- NbV [#65], (100) slab, 8.0 Å thick film: PBE mean distance to the nearest neighbour 2.578 Å, distance between the film's outermost nuclei 6.226 Å, shortest distance between two atoms 2.488 Å
- MoSi2-type Hf2Cu, (100) slab, 7.8 Å thick film: PBEsol mean distance to the nearest neighbour 2.744 Å, distance between the film's outermost nuclei 6.132 Å, shortest distance between two atoms 2.711 Å
- WMoS4 [#59], nanosheet, 2-layer-thick film: r²SCAN+D3(BJ) mean distance to the nearest neighbour 2.401 Å, height between the outermost atoms 9.323 Å, mean spacing of the layers 6.206 Å
- SnSb [P4/mmm], (100) surface, 18.6 Å film: PBE mean distance to the nearest neighbour 3.051 Å, distance between the film's outermost nuclei 15.63 Å, shortest distance between two atoms 2.982 Å
- CuSbPCl [#156], nanosheet, 1 monolayer: PBE+D3(BJ) mean distance to the nearest neighbour 2.502 Å, height between the outermost atoms 4.064 Å, lattice constant a 3.703 Å
- VNbO4 [#44], (100) slab, 5.9 Å thick film: PBEsol mean distance to the nearest neighbour 1.829 Å, distance between the film's outermost nuclei 5.194 Å, shortest distance between two atoms 1.792 Å
- 1T-platinum(IV) selenide, nanosheet, 2-layer-thick film: PBE+D3(BJ) mean distance to the nearest neighbour 2.518 Å, height between the outermost atoms 7.599 Å, mean spacing of the layers 4.975 Å
- L12 AuCu3 [#221], (111) slab, 8.7 Å thick film: PBE mean distance to the nearest neighbour 2.625 Å, distance between the film's outermost nuclei 6.669 Å, shortest distance between two atoms 2.592 Å